Within PBEsol, HfWTi2O8 (hafnium tungsten titanium oxide) (P-4m2, no. 115) ((110) plane strained biaxially by +1%) is found to have a largest local magnetic moment (spin contribution) of 0.492 Bohr magnetons.
Mn2O8PbSb3 (Ama2, no. 40) was studied in PBE+U, where its largest local magnetic moment (spin contribution) equals 4.590 Bohr magnetons.